DFT results

r2SCAN+rVV10 run on Pca2_1 ZrO2 (011) slab in vacuum (8 cation layers), top and bottom surfaces each with 4 adsorbed H2O per 38 Å² cell, polar direction c (remark: this method missed its lab check; includes the effect of the field from its faces' net charge; the bare film is only metastable) finished: energy change from the bare film (per H2O taken up, negative if favorable) = -1.335 eV
PBEsol on r2SCAN+rVV10 geometries run on a free-standing (001) film of 6 cation layers cut from polar orthorhombic (Pca21) Hf0.5Zr0.5O2, polar axis c, Hf and Zr in alternate planes, 1×2 cell, with 3 × (OH⁻ added on the positive face and H⁺ added on the negative face) per 53 Å² cell (remark: not checked against measurements; includes the effect of the field from its faces' net charge; rough, as the bare film leaves this phase) finished: energy change from the bare film (per pair of charges put on the faces, taking up H2O, negative if favorable) = -1.466 eV